First-principles data

r2SCAN with a full core hole predicts that the O atom (of those within 4 Å) whose 1s level changes most at an O vacancy (charge +2) in amorphous In-Ga oxide (In:Ga = 1:5) (remark: such values missed their lab check; a learned potential made the glass; some sites aren't minima in HSE06; most sites include a lasting rearrangement of the glass) has a mean O K-edge XAS centroid shift over 38 sites, relative to the same atom in the defect-free structure of -0.25 eV, a shift in the centre of gravity of the O K-edge absorption with respect to the same atom in the absence of the defect, minimum across 38 sites of -0.76 eV, a defect-induced shift of the O K-edge XAS centroid for the same atom (highest of 38 sites) of 0.27 eV, an O K-edge XAS centroid shift std. dev. (1σ, 38 sites) of 0.25 eV, a shift of the O K-edge absorption centroid relative to the same atom without the defect, mean over the 4 sites bonded to 2 Ga of -0.47 eV and a shift of the O K-edge absorption centroid relative to the same atom without the defect, mean over the 20 sites bonded to 3 Ga of -0.23 eV.
r2SCAN with a full core hole gives the O atom (of those within 4 Å) whose 1s level changes most at an O vacancy (charge +2) in amorphous InGaZnO₄ quenched at 270 K/ps (remark: such values missed their lab check; a learned potential made the glass; some sites aren't minima in HSE06; some sites include a lasting rearrangement of the glass) an average shift in the center of gravity of the O K-edge absorption relative to the same atom without the defect (6 sites with 1 In and 2 Ga nearest neighbors) of -0.16 eV and a mean change in the first moment of the O K-edge absorption spectrum of each atom on introducing the defect, over the 5 O atoms bonded to 1 In, 1 Ga and 2 Zn of -0.03 eV.